r2SCAN with spin–orbit coupling run on Sr3Pt2O6 (C2/c), holes (remark: The holes are so heavy that they may hop rather than move in bands, which the calculation assumes) finished: thermoelectric power (TEP) at 600 K with doping of 1e+18 per cubic centimetre = 763 μV K⁻¹, thermoelectric power (TEP) at 600 K with doping of 1e+19 per cubic centimetre = 565 μV K⁻¹, thermoelectric power (TEP) at 600 K with doping of 1e+20 per cubic centimetre = 366 μV K⁻¹, thermoelectric power (TEP) at 600 K with doping of 1e+21 per cubic centimetre = 169 μV K⁻¹
r2SCAN with spin–orbit coupling run on lithium peroxide (P-6m2), holes finished: thermoelectric power (TEP) at 600 K with doping of 1e+18 per cubic centimetre = 780 μV K⁻¹, thermoelectric power (TEP) at 600 K with doping of 1e+19 per cubic centimetre = 582 μV K⁻¹, thermoelectric power (TEP) at 600 K with doping of 1e+20 per cubic centimetre = 385 μV K⁻¹, thermoelectric power (TEP) at 600 K with doping of 1e+21 per cubic centimetre = 197 μV K⁻¹
r2SCAN with spin–orbit coupling run on Ti₂ZrPb₃O₉ (Pmm2), holes finished: thermoelectric power (TEP) at 600 K with doping of 1e+18 per cubic centimetre = 586 μV K⁻¹, thermoelectric power (TEP) at 600 K with doping of 1e+19 per cubic centimetre = 389 μV K⁻¹, thermoelectric power (TEP) at 600 K with doping of 1e+20 per cubic centimetre = 200 μV K⁻¹, thermoelectric power (TEP) at 600 K with doping of 1e+21 per cubic centimetre = 60 μV K⁻¹
HSE06 with spin–orbit coupling run on Zn2Sn2As3P (C2), electrons finished: thermoelectric power (TEP) at 600 K with doping of 1e+18 per cubic centimetre = -251 μV K⁻¹, thermoelectric power (TEP) at 600 K with doping of 1e+19 per cubic centimetre = -111 μV K⁻¹, thermoelectric power (TEP) at 600 K with doping of 1e+20 per cubic centimetre = -121 μV K⁻¹
HSE06 with spin–orbit coupling run on KAs₄O₆N₃ (P6/mmm), electrons finished: thermoelectric power (TEP) at 600 K with doping of 1e+18 per cubic centimetre = -504 μV K⁻¹, thermoelectric power (TEP) at 600 K with doping of 1e+19 per cubic centimetre = -310 μV K⁻¹, thermoelectric power (TEP) at 600 K with doping of 1e+20 per cubic centimetre = -148 μV K⁻¹, thermoelectric power (TEP) at 600 K with doping of 1e+21 per cubic centimetre = -92 μV K⁻¹
HSE06 with spin–orbit coupling run on Pt₃ZnO₆ (Cmmm), holes finished: thermoelectric power (TEP) at 600 K with doping of 1e+18 per cubic centimetre = 711 μV K⁻¹, thermoelectric power (TEP) at 600 K with doping of 1e+19 per cubic centimetre = 512 μV K⁻¹, thermoelectric power (TEP) at 600 K with doping of 1e+20 per cubic centimetre = 312 μV K⁻¹, thermoelectric power (TEP) at 600 K with doping of 1e+21 per cubic centimetre = 99 μV K⁻¹
HSE06 with spin–orbit coupling run on Ba2RhTeO6 (R-3m), electrons finished: thermoelectric power (TEP) at 600 K with doping of 1e+18 per cubic centimetre = -739 μV K⁻¹, thermoelectric power (TEP) at 600 K with doping of 1e+19 per cubic centimetre = -541 μV K⁻¹, thermoelectric power (TEP) at 600 K with doping of 1e+20 per cubic centimetre = -343 μV K⁻¹, thermoelectric power (TEP) at 600 K with doping of 1e+21 per cubic centimetre = -147 μV K⁻¹
r2SCAN with spin–orbit coupling run on Ge2TeSe (R3m), electrons (remark: The undoped crystal's own electrons and holes change the coefficient by 10 μV/K or more up to 10¹⁸ per cm³ at 300 K, up to 10¹⁹ at 600 K and up to 10²⁰ at 900 K, and the second set's often at heavier doping and lower temperature too. Those values hang on the gap, and on giving electrons and holes the same relaxation time. r2SCAN usually makes a gap too narrow. HSE06 gives these bands a gap of 0.30 eV) finished: thermoelectric power (TEP) at 600 K with doping of 1e+18 per cubic centimetre = -101 μV K⁻¹, thermoelectric power (TEP) at 600 K with doping of 1e+19 per cubic centimetre = -184 μV K⁻¹, thermoelectric power (TEP) at 600 K with doping of 1e+20 per cubic centimetre = -181 μV K⁻¹, thermoelectric power (TEP) at 600 K with doping of 1e+21 per cubic centimetre = -64 μV K⁻¹
HSE06 with spin–orbit coupling run on orthorhombic cobalt diantimonide, electrons finished: thermoelectric power (TEP) at 600 K with doping of 1e+18 per cubic centimetre = 0 μV K⁻¹, thermoelectric power (TEP) at 600 K with doping of 1e+19 per cubic centimetre = 0 μV K⁻¹, thermoelectric power (TEP) at 600 K with doping of 1e+20 per cubic centimetre = 0 μV K⁻¹, thermoelectric power (TEP) at 600 K with doping of 1e+21 per cubic centimetre = -2 μV K⁻¹
HSE06 with spin–orbit coupling run on cubic cesium lead fluoride, electrons finished: thermoelectric power (TEP) at 600 K with doping of 1e+18 per cubic centimetre = -464 μV K⁻¹, thermoelectric power (TEP) at 600 K with doping of 1e+19 per cubic centimetre = -270 μV K⁻¹, thermoelectric power (TEP) at 600 K with doping of 1e+20 per cubic centimetre = -106 μV K⁻¹
r2SCAN with spin–orbit coupling run on Sr₂PN₃ (Cmce), electrons finished: thermoelectric power (TEP) at 600 K with doping of 1e+18 per cubic centimetre = -566 μV K⁻¹, thermoelectric power (TEP) at 600 K with doping of 1e+19 per cubic centimetre = -371 μV K⁻¹, thermoelectric power (TEP) at 600 K with doping of 1e+20 per cubic centimetre = -199 μV K⁻¹, thermoelectric power (TEP) at 600 K with doping of 1e+21 per cubic centimetre = -75 μV K⁻¹
HSE06 with spin–orbit coupling run on orthorhombic SiAs2 (Pbam), holes finished: thermoelectric power (TEP) at 600 K with doping of 1e+18 per cubic centimetre = 550 μV K⁻¹, thermoelectric power (TEP) at 600 K with doping of 1e+19 per cubic centimetre = 355 μV K⁻¹, thermoelectric power (TEP) at 600 K with doping of 1e+20 per cubic centimetre = 183 μV K⁻¹, thermoelectric power (TEP) at 600 K with doping of 1e+21 per cubic centimetre = 58 μV K⁻¹
HSE06 with spin–orbit coupling run on GaZn₂CuTe₄ (I-42m), holes finished: thermoelectric power (TEP) at 600 K with doping of 1e+18 per cubic centimetre = 537 μV K⁻¹, thermoelectric power (TEP) at 600 K with doping of 1e+19 per cubic centimetre = 341 μV K⁻¹, thermoelectric power (TEP) at 600 K with doping of 1e+20 per cubic centimetre = 162 μV K⁻¹, thermoelectric power (TEP) at 600 K with doping of 1e+21 per cubic centimetre = 56 μV K⁻¹
HSE06 with spin–orbit coupling run on molybdenite (molybdenum disulfide) (P6₃/mmc), electrons finished: thermoelectric power (TEP) at 600 K with doping of 1e+18 per cubic centimetre = -680 μV K⁻¹, thermoelectric power (TEP) at 600 K with doping of 1e+19 per cubic centimetre = -482 μV K⁻¹, thermoelectric power (TEP) at 600 K with doping of 1e+20 per cubic centimetre = -287 μV K⁻¹, thermoelectric power (TEP) at 600 K with doping of 1e+21 per cubic centimetre = -122 μV K⁻¹
HSE06 with spin–orbit coupling run on marcasite FeS2 (Pnnm), holes finished: thermoelectric power (TEP) at 600 K with doping of 1e+18 per cubic centimetre = 594 μV K⁻¹, thermoelectric power (TEP) at 600 K with doping of 1e+19 per cubic centimetre = 397 μV K⁻¹, thermoelectric power (TEP) at 600 K with doping of 1e+20 per cubic centimetre = 209 μV K⁻¹, thermoelectric power (TEP) at 600 K with doping of 1e+21 per cubic centimetre = 81 μV K⁻¹
r2SCAN with spin–orbit coupling run on Bi₂TeS₅ (Cmcm), holes (remark: The undoped crystal's own electrons and holes change the coefficient by 10 μV/K or more up to 10¹⁹ per cm³ at 600 K and up to 10²⁰ at 900 K, and the second set's often at heavier doping and lower temperature too. Those values, of which some even have their sign reversed, hang on the gap, and on giving electrons and holes the same relaxation time. r2SCAN usually makes a gap too narrow. HSE06 gives these bands a gap of 0.59 eV) finished: thermoelectric power (TEP) at 600 K with doping of 1e+18 per cubic centimetre = -189 μV K⁻¹, thermoelectric power (TEP) at 600 K with doping of 1e+19 per cubic centimetre = 267 μV K⁻¹, thermoelectric power (TEP) at 600 K with doping of 1e+20 per cubic centimetre = 263 μV K⁻¹, thermoelectric power (TEP) at 600 K with doping of 1e+21 per cubic centimetre = 94 μV K⁻¹
HSE06 with spin–orbit coupling run on kesterite silver zinc tin sulfide, electrons finished: thermoelectric power (TEP) at 600 K with doping of 1e+18 per cubic centimetre = -372 μV K⁻¹, thermoelectric power (TEP) at 600 K with doping of 1e+19 per cubic centimetre = -186 μV K⁻¹, thermoelectric power (TEP) at 600 K with doping of 1e+20 per cubic centimetre = -60 μV K⁻¹
r2SCAN with spin–orbit coupling run on AuBS2 (C2/c), electrons finished: thermoelectric power (TEP) at 600 K with doping of 1e+18 per cubic centimetre = -726 μV K⁻¹, thermoelectric power (TEP) at 600 K with doping of 1e+19 per cubic centimetre = -527 μV K⁻¹, thermoelectric power (TEP) at 600 K with doping of 1e+20 per cubic centimetre = -330 μV K⁻¹, thermoelectric power (TEP) at 600 K with doping of 1e+21 per cubic centimetre = -138 μV K⁻¹
HSE06 with spin–orbit coupling run on VGa₃O₇ (R3m), electrons (remark: The electrons are so heavy that they may hop rather than move in bands, which the calculation assumes) finished: thermoelectric power (TEP) at 600 K with doping of 1e+18 per cubic centimetre = -874 μV K⁻¹, thermoelectric power (TEP) at 600 K with doping of 1e+19 per cubic centimetre = -675 μV K⁻¹, thermoelectric power (TEP) at 600 K with doping of 1e+20 per cubic centimetre = -477 μV K⁻¹, thermoelectric power (TEP) at 600 K with doping of 1e+21 per cubic centimetre = -277 μV K⁻¹
HSE06 with spin–orbit coupling run on KAs₄O₆Br (P6/mmm), holes finished: thermoelectric power (TEP) at 600 K with doping of 1e+18 per cubic centimetre = 697 μV K⁻¹, thermoelectric power (TEP) at 600 K with doping of 1e+19 per cubic centimetre = 498 μV K⁻¹, thermoelectric power (TEP) at 600 K with doping of 1e+20 per cubic centimetre = 302 μV K⁻¹, thermoelectric power (TEP) at 600 K with doping of 1e+21 per cubic centimetre = 117 μV K⁻¹
HSE06 with spin–orbit coupling run on Al₂Ag₂SeS₃ (C2), holes finished: thermoelectric power (TEP) at 600 K with doping of 1e+18 per cubic centimetre = 777 μV K⁻¹, thermoelectric power (TEP) at 600 K with doping of 1e+19 per cubic centimetre = 579 μV K⁻¹, thermoelectric power (TEP) at 600 K with doping of 1e+20 per cubic centimetre = 381 μV K⁻¹, thermoelectric power (TEP) at 600 K with doping of 1e+21 per cubic centimetre = 186 μV K⁻¹
r2SCAN with spin–orbit coupling run on Ag₂SrBaS₂F₂ (P4mm), holes finished: thermoelectric power (TEP) at 600 K with doping of 1e+18 per cubic centimetre = 702 μV K⁻¹, thermoelectric power (TEP) at 600 K with doping of 1e+19 per cubic centimetre = 503 μV K⁻¹, thermoelectric power (TEP) at 600 K with doping of 1e+20 per cubic centimetre = 305 μV K⁻¹, thermoelectric power (TEP) at 600 K with doping of 1e+21 per cubic centimetre = 112 μV K⁻¹
HSE06 with spin–orbit coupling run on Bi₂Ag₂O₂SeS (P4mm), electrons finished: thermoelectric power (TEP) at 600 K with doping of 1e+18 per cubic centimetre = -422 μV K⁻¹, thermoelectric power (TEP) at 600 K with doping of 1e+19 per cubic centimetre = -234 μV K⁻¹, thermoelectric power (TEP) at 600 K with doping of 1e+20 per cubic centimetre = -100 μV K⁻¹
r2SCAN with spin–orbit coupling run on CuAs3O8 (C2/m), holes (remark: The undoped crystal's own electrons and holes change the coefficient by 10 μV/K or more up to 10²⁰ per cm³ at 300 K, up to 10²¹ at 600 K and up to 10²¹ at 900 K, and the second set's often at heavier doping and lower temperature too. Those values, of which some even have their sign reversed, hang on the gap, and on giving electrons and holes the same relaxation time. r2SCAN usually makes a gap too narrow. HSE06 gives these bands a gap of 0.96 eV; The holes are so heavy that they may hop rather than move in bands, which the calculation assumes) finished: thermoelectric power (TEP) at 600 K with doping of 1e+18 per cubic centimetre = -131 μV K⁻¹, thermoelectric power (TEP) at 600 K with doping of 1e+19 per cubic centimetre = -130 μV K⁻¹, thermoelectric power (TEP) at 600 K with doping of 1e+20 per cubic centimetre = -107 μV K⁻¹, thermoelectric power (TEP) at 600 K with doping of 1e+21 per cubic centimetre = 130 μV K⁻¹